Computed values

Ni₃Sn₄(001)/MgI₂(0001) interface; r2SCAN+rVV10 with HSE06 band edges (remark: this method failed a lab check: a barrier's change between two metals on one substrate); electron barrier height: 1.31 eV; hole barrier height: 2.83 eV
1L-MoTe₂ channel with an a-ZrO₂ dielectric; r2SCAN with hybrid band edges (remark: a learned potential made the glass; this method failed its lab check); conduction band offset (CBO, barrier for electrons): 1.382 eV; valence band offset (VBO, barrier for holes): 2.693 eV